Simulation summary

1. La$_4$B$_2$O$_5$ in C2/m, monoclinic: TPSS computed band-gap energy 0.00 eV
2. Zn$_6$S$_5$Se in C222, orthorhombic, neutral O at an interstitial site, 24-atom cell, chemical potentials of the pure elements: DFT-PBEsol energy of formation 0.17 eV